Calculated properties

Pt6Al2B (#225) by r²SCAN => ΔEf -0.59 eV atom⁻¹
Ca2Pd3PtSi4 (#115) by r²SCAN => ΔEf -0.82 eV atom⁻¹
Rb2CoPdO4 (Amm2) by r2SCAN+U => ΔEf -1.17 eV atom⁻¹
LaCoPdP2 (#129) by r²SCAN => ΔEf -1.07 eV atom⁻¹
YZrTe3 (#11) by r2SCAN+rVV10 => ΔEf -1.29 eV atom⁻¹
C32H22O2 (P-1) by r2SCAN+rVV10 => ΔEf -0.02 eV atom⁻¹
lammerite (copper(II) arsenate) (#14) by r2SCAN+U => ΔEf -1.18 eV atom⁻¹; vs experiment: formation enthalpy = -1522.6 kJ/mol (298 K)
Ag6InGa12 (R-3m) by r²SCAN => ΔEf 0.07 eV atom⁻¹
Y2FeCu (#38) by r²SCAN => ΔEf -0.02 eV atom⁻¹
Tl3Mn2SnBr9 (#164) by r2SCAN+U+rVV10 => ΔEf -0.99 eV atom⁻¹
Ac6WO12 (#148) by r²SCAN => ΔEf -3.43 eV atom⁻¹
Y2Pt2Al (C2/c) by r²SCAN => ΔEf -1.23 eV atom⁻¹
HfIn (#12) by r²SCAN => ΔEf -0.20 eV atom⁻¹
Hf3Zr2TaN6 (C2/m) by r²SCAN => ΔEf -1.76 eV atom⁻¹
C2H5O5P (#19) by r2SCAN+rVV10 => ΔEf -1.15 eV atom⁻¹
Cs2RbCu2Br6 (#2) by r2SCAN+U+rVV10 => ΔEf -1.30 eV atom⁻¹